Crystal & Method & Remark & Result \\
\hline
MoI adsorbed on the Mo (110) facet & rev-vdW-DF2 & some starts fell apart, so it may be short-lived & minimum Mo-Mo bond length between adsorbate and surface 2.38 Å; nearest surface Mo distance from adsorbate I 2.84 Å; Mo–I bond length in the adsorbate 3.35 Å \\
Mo/N-terminated β-Mo2N(001) with adsorbed MoO(OH)Cl2 & rev-vdW-DF2 & - & minimum Mo-Mo bond length between adsorbate and surface 2.78 Å; nearest surface Mo distance from adsorbate Cl 2.48 Å; nearest surface Mo distance from adsorbate O 2.01 Å; longest intra-adsorbate Mo-Cl bond length 2.49 Å; longest intra-adsorbate Mo-O bond length 2.06 Å; O–H bond length in the adsorbate 0.98 Å \\